ZrSi$_3$O$_8$ in #42 by PBE (remark: doubtful) => hole effective mass (harmonic mean over directions) 1.998 m0
ordered CuIn$_{0.5}$Ga$_{0.5}$O$_2$ in #12, uniaxial strain ∥ [001]: -2% by LDA (remark: doubtful) => hole effective mass (harmonic mean over directions) 1.842 m0
ordered In$_{0.25}$Ga$_{0.75}$Se in #156 by optB86b-vdW => hole effective mass (harmonic mean over directions) 0.156 m0
ReO3-type WO$_3$ by rVV10 (remark: doubtful) => hole effective mass (harmonic mean over directions) 1.774 m0
ordered Cd$_{0.25}$Hg$_{0.25}$Zn$_{0.5}$S in #156 by PBE => hole effective mass (harmonic mean over directions) 0.332 m0
ordered W$_{0.25}$Mo$_{0.75}$S$_{0.5}$Se$_{1.5}$ in #8 by GLLB-SC => hole effective mass (harmonic mean over directions) 0.994 m0
ordered Sn$_{0.5}$Ge$_{0.25}$Si$_{0.25}$O$_2$ in #6 by revTPSS => hole effective mass (harmonic mean over directions) 1.507 m0
beta-ZrNCl, -4.5% (0001) biaxial strain by r²SCAN => hole effective mass (harmonic mean over directions) 0.779 m0
PbCaZrHfO6 in F-43m by PBEsol (remark: doubtful) => hole effective mass (harmonic mean over directions) 1.473 m0
Si$_8$CGe$_7$ in #5, +1.5% (001) biaxial strain by LDA (remark: doubtful: the gap is so narrow that the bands may be inverted) => hole effective mass (harmonic mean over directions) 0.189 m0
Ga$_4$Al$_3$N$_7$ in #160 by mBJ => hole effective mass (harmonic mean over directions) 0.778 m0
phenacite-type Ge$_3$N$_4$ by PBE (remark: doubtful) => hole effective mass (harmonic mean over directions) 6.974 m0
K2NiF4-type Sr$_2$SnO$_4$ in #139, +1% (100) biaxial strain by PBEsol => hole effective mass (harmonic mean over directions) 1.343 m0, strain energy E$_s$ 2.351 meV per atom, mean biaxial stress (tension positive) 2.675 GPa
24R-ZnS in #160, +2% [0001] uniaxial strain, lateral dimensions fixed by PBEsol => hole effective mass (harmonic mean over directions) 0.400 m0, strain energy E$_s$ 3.069 meV per atom, σ$_{uniaxial}$ (tensile > 0) 2.805 GPa [measured: unstrained ZnS (phase not stated): hole mass = 0.58 m_e]
La4CdOS6 in P63mc by r²SCAN (remark: doubtful) => hole effective mass (harmonic mean over directions) 1.267 m0
Hf2ZrS6, sheet, +1% biaxial strain in its plane by PBEsol => hole effective mass (harmonic mean over directions) 0.243 m0, strain energy E$_s$ 2.087 meV per atom, average in-plane stress σ$_{2D}$ (+ tensile, − compressive) 0.939 N/m